Task: estimate the r²SCAN-D4//ωB97X-D3(BJ) result for the gas-phase dissociative ionization e⁻ + CHI → CH⁺ + I + 2 e⁻ (remark: a ground state's spin is unsure).
Answer: thermochemical threshold energy at 0 K 13.79 eV

Task: estimate the r²SCAN+rVV10 result for the reaction C2H5* → C2H5(g) (desorption of a radical) at a surface In atom on otherwise clean InP(001)-2×4 with mixed dimers (a neighbouring P bears nothing, 2.77 nm² cell).
Answer: length of the In-C bond before it breaks 2.20 Å

Q: What does optB88-vdW//rev-vdW-DF2 give for the reaction NH3* → NH2* + H* on Ru(0001) precovered with 1.3 dmpd per nm² (1.59 nm² cell, dmpd: 2,4-dimethylpentadienyl) (remark: not checked against measurements)?
A: The reaction energy (each species adsorbed separately) is -0.24 eV.

Q: What does ωB97M-V//ωB97X-D3(BJ) give for gaseous MoO2Me⁺ (cation of: methyldioxomolybdenum)?
A: The ground-state spin multiplicity is 1.

Q: What does PBE0-D3(BJ) give for the gas-phase reaction ZrCl4 → ZrCl3 + Cl (remark: not checked against measurements)?
A: The reaction enthalpy at 298 K is 473.3 kJ/mol and the reaction entropy at 298 K and 1 bar is 144 J/(mol K).

Task: estimate the HSE06-D3(BJ)//r²SCAN+rVV10 result for the etch step *TiCl2 + *O + HF(g) + H2O(g) → *TiCl2-F + *O-H + H2O(g) (HF splitting its H-F bond over TiCl2 and O, with H2O as the proton's relay) on chlorinated rutile TiO2(110), with 2.6 terminal Cl and 2.6 bridging Cl per nm² (at a site where one Ti atom starts bonded to O at 1.83, O at 1.84, O at 1.96, O at 2.01, Cl at 2.47, Cl at 2.50 Å, 1.15 nm² cell) (remark: not checked against measurements; includes the strain of a crowded layer; sensitive to the slab's thickness).
Answer: co-adsorption energy of both molecules before reaction (negative if bound) -2.13 eV

Q: What does PBEsol on HSE06 geometries give for Si on Ga's site next to interstitial F in InGaZnO4 in P2/m (Ga and Zn ordered in rows, charge +1, spin 1/2, about C1 symmetry, nucleus: In with 6 O at 2.15 to 2.25 Å, 4.93 Å from the atom with the most spin) (remark: a lower, rearranged state exists)?
A: The quadrupole coupling eQVzz/h of ¹¹⁵In is 189 MHz and the net spin on the atom (in its Voronoi cell) is -0.001 electrons.

Q: What does HSE06 on r²SCAN geometries give for an O atom (bonded to 2 In and 1 Ga; 3.60 Å from the defect) at an O vacancy (charge 0; the missing O was bonded to 1 In and 2 Ga; nearest metals Ga at 1.5 Å, Ga at 1.5 Å, In at 2.3 Å, Ga at 2.7 Å and Ga at 3.5 Å) in amorphous mixed oxide of indium, gallium and zinc in the atomic proportions 2:3:1 (remark: such values missed their lab check; a learned potential made the glass)?
A: The quadrupole coupling C_Q of ¹⁷O is 5.62 MHz.

Q: What does ωB97M-V//r²SCAN+rVV10 give for the reaction O-[C4H12NSi]* + HfCl4 → O-HfCl3* + [C4H12NSi]Cl at a full inhibitor layer of bis(dimethylamino)dimethylsilane (bound by SiMe2(NMe2)2 + H* → SiC4H12N* + C2H7N; 2.0 per nm²), less one molecule per cell, on β-Si3N4(0001) with 6.0 OH/nm² and 6.0 NH/nm² (simulation cell cross-section 1.50 nm²) (remark: not checked against measurements; the slab has a lower form)?
A: The transition-state energy (relative to the separated reactants) is 1.72 eV, the activation barrier (from the adsorbed state) is 3.48 eV, the reaction energy (from the separated reactants to the adsorbed products) is -0.45 eV and the reaction energy (from the separated reactants to the separated products) is 0.49 eV.

Task: estimate the LAK on r²SCAN geometries result for an H atom (neighbours In at 1.88 Å (which has 5 O), In at 2.07 Å (4 O), Zn at 2.20 Å (3 O); nearest O at 2.42 and 2.49 Å) at an O vacancy holding two H (charge 0; as two H on metals; the missing O was bonded to 2 In and 2 Zn; nearest metals Zn at 2.0 Å, In at 2.1 Å, In at 2.2 Å, Zn at 2.5 Å and Zn at 3.4 Å) in amorphous In-Ga-Zn oxide (In:Ga:Zn = 2:1:1) (remark: such values missed their lab check, which had only other elements; a learned potential made the glass).
Answer: quadrupole coupling C_Q of ²H 0.052 MHz and field-gradient asymmetry η 0.19

Q: What does ωB97M-V//PBE0-D3(BJ) give for the gas-phase reaction AlCl3(NMe3) → AlCl3 + NMe3 (remark: this method missed its lab check)?
A: The bond dissociation enthalpy at 298 K is 183.9 kJ/mol, the Gibbs energy of reaction at 298 K and 1 bar is 132 kJ/mol, the Gibbs energy of reaction at 500 K and 1 bar is 96 kJ/mol and the Gibbs energy of reaction at 700 K and 1 bar is 61 kJ/mol.

Task: estimate the r²SCAN+rVV10 result for a surface Ge atom (bonded to H and 3 Ge; 0.4 Å below the adsorbate-free surface's top heavy atom) beside reacted HBr (split into Br (on Ge) and H (on Ge)) on adsorbate-free Ge(100) with buckled Ge-Ge dimers in a p(2×2) arrangement (adsorption density 0.78 nm⁻²) (remark: other products may be lower).
Answer: bond length Ge-H 1.54 Å, shortest bond length Ge-Ge 2.45 Å and longest bond length Ge-Ge 2.51 Å

Task: estimate the r²SCAN ΔSCF result for an O atom (of a hydroxyl; neighbours Ga at 1.97 Å (which has 5 O), Ga at 1.99 Å (5 O), Zn at 2.37 Å (5 O); H at 0.990 Å; 0.99 Å from the defect) at interstitial H (charge +1; as a hydroxyl; nearest metals Ga at 2.3 Å, Ga at 2.5 Å, Ga at 2.5 Å, In at 2.6 Å and Zn at 3.0 Å) in amorphous In-Ga-Zn oxide (In:Ga:Zn = 2:2:1) (remark: a learned potential made the glass; without the cell's charged background, about 0.2 eV higher per unit of positive charge).
Answer: core-level O 1s binding-energy shift (relative to its element's mean in the defect-free film) 1.59 eV

Q: What does RPBE + a wind-force scattering model give for the jump of one host Al atom into a neighboring Al vacancy in Al5Mo in R-3c (2.76 Å jump with fractional vector 0.32, 0.33, -0.09, from the 12c Al site to the 18e Al site) (remark: the same calculation in r2SCAN missed its lab check; the calculated sign isn't robust; its sign is often wrong in transition metals)?
A: The electron-wind coefficient K, the wind's effective charge times the resistivity (negative if pushed along the electron flow) (current along the jump) is -4 μΩ cm.

Q: What does rev-vdW-DF2 give for the step in which adsorbed Al(CH3)3 and adsorbed RuF5 react to give adsorbed Al(CH3)3F and adsorbed RuF4 on Al-terminated RuAl(100) (remark: this method puts whole depositions too far uphill)?
A: The reaction energy (each species adsorbed separately) is -2.02 eV.

Q: What does r2SCAN give for W in Im-3m (under [211] uniaxial tensile stress)?
A: The distance between the W-W neighbours that the load stretches most (at 12.5% tensile strain) is 3.056 Å, the distance between the W-W neighbours that the load stretches most (at 15% tensile strain) is 3.112 Å, the distance between the W-W neighbours that the load stretches most (at 16.2% tensile strain) is 3.134 Å, the distance between the W-W neighbours that the load stretches most (at 17.5% tensile strain) is 3.156 Å, the distance between the W-W neighbours that the load stretches most (at 18.8% tensile strain) is 3.175 Å and the distance between the W-W neighbours that the load stretches most (at 20% tensile strain) is 3.181 Å.

Q: What does B3LYP-D4/C-PCM give for the first transition state in the aqueous cleavage of the Si-F bond of Si(OH)2F-F by water (helped by HF) (3 further explicit waters, etchant at 1 mol/L, associative path; at this point: Si-O forms and H transfer)?
A: The Si-F distance (bond to the leaving group) is 1.619 Å, the magnitude of the imaginary frequency is 55 cm-1, the Si-O distance (forming bond) is 2.520 Å and the angle between the forming bond and the bond to the leaving group is 174 degrees.

Q: What does CCSD(T)//ωB97X-D3(BJ) give for the electron-impact fragmentation of TiF3(OH) gas into the positive ion TiF3⁺ and the negative ion OH⁻ (remark: not checked against measurements)?
A: The thermochemical threshold energy at 0 K is 12.28 eV.

Q: What does RPBE give for the body-centred cubic W(110) contact with a 7-atomic-layer rocksalt-structure TiN(111) interlayer, Ti-terminated (layers bottom-up, 10:9:10 surface cells, max. strain 1.3%, close-packed directions parallel) (remark: the same calculation in r2SCAN missed its lab check; an idealized interface)?
A: The work of adhesion (between the TiN and the upper W) is 4.78 J/m².

Task: estimate the B2GP-PLYP-D3(BJ)//ωB97X-D3(BJ) result for the gas-phase ion-pair formation e⁻ + PdI2 → PdI⁺ + I⁻ + e⁻ (remark: not checked against measurements; a ground state's spin is unsure).
Answer: thermochemical threshold energy at 0 K 7.65 eV

Q: What does B2GP-PLYP-D3(BJ)//ωB97X-D3(BJ) give for the gas-phase dissociative electron attachment e⁻ + SnH3(OMe) → SnH3 + OCH3⁻ (remark: not checked against measurements)?
A: The thermochemical threshold energy at 0 K is 1.81 eV.

Task: estimate the r²SCAN+rVV10//rev-vdW-DF2 result for the reaction Al(Me-amd)Cl2* → Al(Me-amd)Cl* + Cl* on Al-terminated θ-CuAl2(001) (Me-amd: N,N'-dimethylacetamidinate) (remark: the same calculation in rev-vdW-DF2 missed its lab check).
Answer: activation barrier from the adsorbed reactant 0.32 eV and energy of the transition state relative to the gas-phase reactant -1.68 eV

Q: What does r²SCAN-D4//ωB97X-D3(BJ) give for the homogeneous gas reaction in which RhF6 and Al(CH3)3 swap ligands to yield Rh(CH3)F5 and Al(CH3)2F (remark: not checked against measurements; a species has a lower, rearranged form; a species is a high-lying quartet, not what would really form)?
A: The reaction enthalpy at 298 K is -228.8 kJ/mol.

Q: What does RPBE on r²SCAN+rVV10 geometries give for a shorted BaTiO3 FeCAP (P4mm phase, (001) orientation) with SrO-terminated SrRuO3(001) on both sides (17 cation planes thick, ending in TiO2, cubic perovskite SrRuO3 strained to fit the film, abrupt single-domain model, with Zr in place of all the outermost cations at its top interface) (remark: not checked against measurements; a band edge is near the Fermi level in r2SCAN+rVV10, so carriers may spill into the film; such voltages were far off in lab checks, mostly with the wrong sign)?
A: The built-in voltage (top electron barrier minus bottom, at zero displacement field) is 0.03 V.